First-principles data

* amorphous In-Zn-O with In:Zn = 1:2, O atom (bonded to 1 In and 3 Zn; 2.64 Å from the defect) at an O vacancy with one H 2.9 Å away (charge -1; as H on metal; the missing O was bonded to 1 In and 3 Zn; the metals nearest to the vacant site are Zn at 1.5 Å, Zn at 1.6 Å, Zn at 1.9 Å, In at 2.7 Å and In at 2.9 Å): LAK on r2SCAN geometries (remark: such values missed their lab check; a learned potential made the glass; metals trap two of the electrons, and in HSE06 such forms are almost never as stable as charge +1) ¹⁷O C_Q 2.99 MHz
* α-cristobalite SiO2(101) slab bearing 4.9 single silanols (≡Si-OH) per square nanometer of surface, loss peak (mostly the O-H stretch of OH bonded to Si) in the infrared difference spectrum (after less before, reacting groups only, field normal to the surface, 20 cm-1 line width) of the step O-SiMe3* + Si2Cl6 → O-Si(SiCl3)Cl2* + SiMe3Cl (earlier: SiMe3(NMe2) binds at O-H and loses NMe2 as HNMe2; SiCl3 = trichlorosilyl), 1.6 nm² cell: r2SCAN+rVV10 (remark: such values missed their lab check in r2SCAN+rVV10; the product may have lower forms) harmonic frequency 3784 cm⁻¹
* Si3H8(ads) → SiH3SiH2(ads) + SiH3(ads) on Si-terminated WSi2(112) (tetragonal phase) precovered with 14.5×10¹⁴ Si atoms/cm², 1.24 nm² cell: harmonic transition-state theory on r2SCAN+rVV10//rev-vdW-DF2 (remark: the same calculation in rev-vdW-DF2 missed its lab check on clean surfaces' barriers; an adsorbed state may be short-lived; the surface itself rearranges; the layer rearranges into a lower form than its reference; the search may have missed a lower arrangement of the layer) log10 of the backward rate constant in site⁻¹ s⁻¹ at 300 °C and unit coverages -10.4
* reaction Mo((CH3)3CNH)((CH3)3CN)N* → Mo((CH3)3CN)N* + (CH3)3CNH* on Mo/N-terminated β-Mo2N(001): optB88-vdW//rev-vdW-DF2 (remark: the same calculation in rev-vdW-DF2 missed its lab check) activation energy (E_a) relative to the adsorbed reactant state 1.02 eV